According to r²SCAN+rVV10 with HSE06 band edges, monoclinic Nb2O5(111) with a rhombohedral CdCl2(0001) overlayer has a valence band discontinuity ΔEv (positive if higher in CdCl2) of -0.81 eV and a conduction band discontinuity ΔEc (positive if higher in CdCl2) of -0.06 eV. At the a dielectric-dependent hybrid + spin-orbit coupling level, BaHf0.25Ti0.75O3/LaScO3 on LaScO3(001) shows a valence band discontinuity ΔEv (positive if higher in BaHf0.25Ti0.75O3) of 0.190 eV, a calculated band gap Eg of BaHf0.25Ti0.75O3 of 3.395 eV and a calculated band gap Eg of LaScO3 of 6.168 eV. At the HSE06 + spin-orbit coupling level, GaSb/In0.125Ga0.875As0.25Sb0.75 on GaSb(001) shows a conduction band discontinuity ΔEc (positive if higher in In0.125Ga0.875As0.25Sb0.75) of -0.337 eV, a valence band discontinuity ΔEv (positive if higher in GaSb) of 0.047 eV, a calculated band gap Eg of GaSb of 0.589 eV and a calculated band gap Eg of In0.125Ga0.875As0.25Sb0.75 of 0.299 eV. According to HSE06 + spin-orbit coupling, a Ge/Al0.125Ga0.875P0.8125Sb0.1875 heterostructure on a (110) Ge substrate (remark: this method failed a lab check: barrier for electrons) has a conduction band discontinuity ΔEc (positive if higher in Al0.125Ga0.875P0.8125Sb0.1875) of 0.288 eV. At the HSE06 + spin-orbit coupling level, a MgSe/Hg0.625Mg0.375S0.75Te0.25 heterostructure on a (110) InP substrate shows a conduction band discontinuity ΔEc (positive if higher in Hg0.625Mg0.375S0.75Te0.25) of -1.484 eV, a valence band discontinuity ΔEv (positive if higher in MgSe) of -1.116 eV, a calculated band gap Eg of MgSe of 3.533 eV and a calculated band gap Eg of Hg0.625Mg0.375S0.75Te0.25 of 0.934 eV. According to DFT-r2SCAN, an a-Hf2P2O9 gate dielectric on GaSb (remark: a learned potential made the glass; this method failed its lab check) has an insulator density of 4.495 g cm⁻³ and a gate dielectric optical permittivity ε_opt of 2.609. According to DFT-r2SCAN, ZrSi deposited on Si(001), with S segregated at the interface has an interfacial energy of 1.27 J/m2. At the r²SCAN+rVV10 level, the tetragonal ZrS(001)/hexagonal AuSn(0001) interface shows a minimum interfacial distance of 2.79 Å. According to HSE06 with r²SCAN's spin-orbit shift, 1L-InSe/1L-WSeS has a calculated band gap Eg of WSeS of 1.904 eV and a calculated band gap Eg of InSe of 2.388 eV. At the r²SCAN+rVV10 with HSE06 band edges level, orthorhombic AlInN2(100) [wurtzite (11-20)] covered by hexagonal Sc5Ge3(10-10) (remark: this method failed a lab check: a barrier's change between two metals on one substrate) shows an electron Schottky barrier of 0.44 eV and a hole Schottky barrier of 2.08 eV. According to r²SCAN+rVV10 with HSE06 band edges, wurtz-stannite Cu2MgSiS4(110) with an orthorhombic Ag2SeO4(001) overlayer has a valence band discontinuity ΔEv (positive if higher in Ag2SeO4) of -1.08 eV and a conduction band discontinuity ΔEc (positive if higher in Ag2SeO4) of -2.15 eV. According to r²SCAN+rVV10, the cubic SrTiO3(110)/α-SrUO4(11-20) interface has an ideal work of separation of 1.43 J/m2 and a minimum interfacial distance of 1.98 Å. According to r²SCAN+rVV10, P4/nmm LaOCl(001) on I41/amd Mo2N(001) (remark: this method missed its lab check) has a cross-plane DC dielectric constant of the film of 10.5. At the r²SCAN+rVV10 with HSE06 band edges level, trirutile MgTa2O6(101) covered by tetragonal Ti5Se4(100) (remark: this method failed a lab check: a barrier's change between two metals on one substrate) shows an electron Schottky barrier of 0.44 eV and a hole Schottky barrier of 4.00 eV. According to r²SCAN+rVV10 with HSE06 band edges, the Sr-terminated SrZrO3(010) (orthorhombic perovskite type)/Pt(111) interface has an electron Schottky barrier of 2.64 eV. According to r²SCAN+rVV10, the cubic BaZrO3(110)/cubic CoSi2(110) interface (remark: this method missed its lab check) has a zero-frequency relative permittivity of the film's bulk crystal in the out-of-plane direction of 50.1 and an electronic contribution to the film material's bulk dielectric constant along the normal of 4.51. According to r²SCAN+rVV10, the anti-PbCl2-type Cs2S(001)/rhombohedral RbErO2(10-11) interface has an ideal work of separation of 0.44 J/m2, a minimum interfacial distance of 2.85 Å and an interface dipole potential step ΔV of 0.80 eV. According to r²SCAN+rVV10, I4/mcm TlInTe2(110) on P-3m1 La2O2S(0001) has an ideal work of separation of 0.32 J/m2, a minimum interfacial distance of 3.03 Å and an interface dipole potential step ΔV of 0.12 eV. According to r²SCAN with HSE06 band edges, the a-ZrO2–crystalline MoYC2 interface (remark: a learned potential made the glass; doubtful) has a hole Schottky barrier of 4.305 eV. At the r²SCAN+rVV10 level, the cubic YMg(100)/cubic VN(100) interface shows an ideal work of separation of 2.27 J/m2, a minimum interfacial distance of 2.27 Å and a contact potential of -0.73 eV. According to r²SCAN+rVV10 with HSE06 band edges, cubic ZrO2(111) covered by hexagonal ZrNi3(0001) (remark: this method failed a lab check: a barrier's change between two metals on one substrate) has an electron Schottky barrier of 1.08 eV and a hole Schottky barrier of 3.92 eV. According to r²SCAN+rVV10, the cubic CsCl(100)/rock-salt NiO(100) interface has an ideal work of separation of 0.41 J/m2, a minimum interfacial distance of 2.49 Å and an interface dipole potential step ΔV of -0.48 eV. At the r²SCAN with HSE06 band edges level, ScB2 deposited on Si(111) (remark: this method failed its lab check) shows an electron Schottky barrier of 0.23 eV and a hole Schottky barrier of 0.89 eV. At the r²SCAN+rVV10 level, monolayer HfS2 in contact with Re(10-10) (remark: the sheet didn't stay whole) shows an energy per unit area to separate the interface into unrelaxed slabs of 2.249 J/m2, an interlayer distance of 1.75 Å, a contact work function of 4.817 eV and a vacuum-level shift ΔE_vac upon sheet adsorption of 0.276 eV. At the r²SCAN+rVV10 level, the cubic Nb3Ge(100)/hexagonal BeO(10-10) interface shows a minimum interfacial distance of 2.17 Å and an interface dipole potential step ΔV of 0.31 eV. According to r²SCAN+rVV10, the tetragonal LaOF(100)/monolayer WSe2 interface (remark: this method missed its lab check) has a zero-frequency relative permittivity of the film's bulk crystal in the out-of-plane direction of 14.9 and an electronic contribution to the film material's bulk dielectric constant along the normal of 3.55. According to r²SCAN+rVV10, I4/mmm SrO2(001) on P2/c InNbO4(010) has an ideal work of separation of 1.04 J/m2, a minimum interfacial distance of 2.50 Å and an interface dipole potential step ΔV of -0.98 eV. According to DFT-r2SCAN, Tl3Pt on amorphous Al2O3 (remark: a learned potential made the glass) has a Φm,vac (separated metal slab) of 3.504 eV and a work per unit area to separate the interface without relaxation of 0.375 J/m2. According to r²SCAN+rVV10, the tetragonal Sr2ZnN2(110)/hexagonal CdSe(11-20) interface has an ideal work of separation of 0.84 J/m2, a minimum interfacial distance of 2.30 Å and an interface dipole potential step ΔV of -2.09 eV. According to r²SCAN+rVV10, the BeAl2O4(101) (olivine type)/TiAl(101) interface has an interfacial distance of 1.77 Å. According to r²SCAN with HSE06 band edges, ScIr2 deposited on 3C-SiC(110) (remark: this method failed its lab check) has an electron Schottky barrier of 0.57 eV and a hole Schottky barrier of 1.65 eV. According to r²SCAN with HSE06 band edges, Mg3La on GaN(000-1) (remark: this method failed its lab check) has an electron Schottky barrier of -0.63 eV and a hole Schottky barrier of 3.78 eV.